Computed values

crystal & symmetry & theory & volume [Å³/atom] \\
\hline
Cl$_{6}$Cs$_{2}$HgPb & Fm$\bar{3}$m & PET-MAD-S 1.6+D3(BJ) (machine-learned potential) & 32.5 \\